Calculated properties

1. As2 Ba1 Cr1 Cu1(100) surface [I-4m2], 6.1 Å thick: PBEsol (remark: doubtful: the cells may differ in a second way, such as a distortion that only some of them made, so their differences needn't come from the stated change) surface energy σ 1.01 J/m2